Calculated properties

Compound, Case, Functional, Remark, ¹⁷O quadrupole coupling constant (C_Q) [MHz]
low-density a-InGaZnO4 (ρ = 4.75 g/cm³), "O atom (bonded to 2 In and 1 Ga at 1.86 to 2.21 Å), quenched sample no. 8, free of defects", HSE06 on r2SCAN geometries, such values missed their lab check; a learned potential made the glass, 5.29